Computed values

r2SCAN run on Pt₃Cu₂Al₁₀ (I4/mmm, No. 139), neutral aluminum vacancy (next to 6 Al, 2 Cu and 2 Pt), vs. pure elements, 30 atoms/cell finished: energy of formation = 2.39 eV
r2SCAN run on B2 ScRu (Pm3̄m, No. 221) finished: density of states within about 0.4 eV of the Fermi energy = 0.863 states/eV per atom
PET-OMat-S (machine-learned potential) run on Ti₂NbCo₄Ag (P2/m, No. 10) finished: cell volume per atom = 13.6 Å3/atom
r2SCAN+rVV10+SOC run on La₃Au₈Al₃ (P1̄, No. 2) finished: density of states within about 0.4 eV of the Fermi energy = 0.473 states/eV per atom
r2SCAN run on HfZr2CN2 (I4/mmm), (001) surface, 13.8 Å film finished: mean NN distance = 2.255 Å, height difference between the highest and lowest nuclei in the film = 11.55 Å, minimum nearest-neighbour distance = 2.172 Å
r2SCAN run on Zr₃Ga₅ (Cmcm, No. 63), lithium substituting for gallium (site 1 of 3), substituted fraction x = 1/20 finished: substitution energy E_sub = 0.64 eV
PBEsol run on LaPtNiAl (R3m, No. 160) finished: density of states within about 0.4 eV of the Fermi energy = 0.571 states/eV per atom
PBEsol run on Fe₂Si (P3̄m1, No. 164), ruthenium substituting for iron (next to 8 Fe), substituted fraction x = 1/24 finished: density of states within about 0.4 eV of the Fermi energy = 0.717 states/eV per atom, DOS spin polarization near E_F = 17.52 %, total magnetization of the cell = 22.77 μ_B, highest spin magnetic moment among all atomic sites = 2.569 μ_B
r2SCAN run on Pt₂CuAl₃ (P4̄m2, No. 115) finished: density of states within about 0.4 eV of the Fermi energy = 0.374 states/eV per atom
r2SCAN run on MgGa₂GeN₄ (I4̄2m, No. 121), (100) slab, 6.9 Å slab finished: surface energy per unit area = 3.33 J/m^2
HSE06 run on SnGe2SiSe8 (P-4) finished: theoretical largest energy gap near the Fermi level = 2.692 eV, theoretical energy of the lowest unoccupied state relative to the highest occupied state = 2.692 eV
LDA run on SrMg2ScAu4 (R-3m) finished: density of states within about 0.4 eV of the Fermi energy = 0.536 states/eV per atom
PET-OMat-S (machine-learned potential) run on TaCo₈ (I4/mmm, No. 139) finished: bulk modulus B = 188 GPa
r2SCAN run on CuZnRhO₄ (Imma, No. 74), neutral zinc-on-rhodium antisite defect, vs. pure elements, 28 atoms/cell (remark: doubtful: two programs disagree under PBEsol) finished: energy of formation = -0.11 eV
vdW-DF3-opt2 run on MgPd₃Au₃ (P6₃/m, No. 176), (0001) slab, 9.3 Å slab finished: density of states within about 0.2 eV of the Fermi energy = 0.276 states/eV per atom
HSE06 run on CsMgTlCl₆ (P312, No. 149) finished: theoretical largest energy gap near the Fermi level = 3.763 eV, theoretical energy of the lowest unoccupied state relative to the highest occupied state = 3.763 eV
r2SCAN run on NbVB (I4/mmm, No. 139) finished: density of states within about 0.4 eV of the Fermi energy = 0.439 states/eV per atom
optB88-vdW run on Ta₁₀Ge₇ (P3̄1m, No. 162), (101̄1) slab, 8.4 Å slab finished: E_vac − E_F = 4.20 eV
SOGGA run on CaRuRhC₂ (I4̄m2, No. 119), (100) slab, 11.1 Å slab finished: density of states within about 0.2 eV of the Fermi energy = 0.341 states/eV per atom
PBEsol run on Mg₃Cd₂Zn₃Se₈ (Pm, No. 6), phosphorus substituting for selenium (site 7 of 8), substituted fraction x = 1/16 (remark: doubtful: the moment doesn't fit the electron count, so bands are partly filled on this k-mesh) finished: total magnetization of the cell = 0.555 μ_B, highest spin magnetic moment among all atomic sites = 0.211 μ_B
HSEsol run on Au3In3Sb (R-3), (0001) surface, 11.2 Å film finished: theoretical E_gap = 0.00 eV
BLYP run on BaGa₂Ge₂ (P3̄m1, No. 164) (remark: doubtful: it includes the strain energy of another functional's geometry) finished: formation energy = -0.29 eV/atom
optB88-vdW run on NaAu₃TiTe₄ (P4̄3m, No. 215), neutral titanium vacancy, vs. pure elements, 36 atoms/cell (remark: doubtful: it includes the strain energy of another functional's geometry) finished: energy of formation = 3.63 eV
r2SCAN run on WPO₅ (C2/c, No. 15), sulfur substituting for oxygen (site 1 of 3), substituted fraction x = 1/20 finished: a = 7.064 Å, lattice parameter b = 7.942 Å, c = 7.265 Å, doped-site bond distance d_avg, averaged over the 2 nearest neighbours = 2.252 Å, volumetric strain based on volume per atom = 0.373 %
TM run on YAuSi (P6̄2m, No. 189) finished: density of states within about 0.2 eV of the Fermi energy = 0.187 states/eV per atom
HSE06 run on Te₂As₂Se, scandium substituting for tellurium in a sheet, substituted fraction x = 1/24 (remark: doubtful) finished: conduction band minimum below the vacuum level = 4.90 eV
PET-MAD-S 1.6 (machine-learned potential) run on RuPdAs (F-43m), (110) surface, 6.1 Å film finished: surface energy per unit area = 1.61 J/m^2
MACE-MPA-0+D3(BJ) (machine-learned potential) run on K₂HgCl₄ (C2/m, No. 12) finished: lowest zone-centre optic mode frequency (negative when imaginary) = 27.46 1/cm
PBEsol run on BeCdSe₂ (I4̄2d, No. 122), magnesium substituting for beryllium, substituted fraction x = 1/8 finished: theoretical largest energy gap near the Fermi level = 1.716 eV, theoretical energy of the lowest unoccupied state relative to the highest occupied state = 1.716 eV
LDA run on MgPb₃S₄ (R3̄m, No. 166), (101̄0) slab, 5.8 Å slab (remark: doubtful: it includes the strain energy of another functional's geometry) finished: surface energy per unit area = 0.72 J/m^2
r2SCAN run on Ga₄Al₂PAs₅ (R3, No. 146) finished: hole effective mass m_h* harmonically averaged over directions = 0.229 m₀
r2SCAN run on SnGe₃STe₃ (Pm, No. 6) finished: a = 4.488 Å, lattice parameter b = 8.284 Å, c = 6.060 Å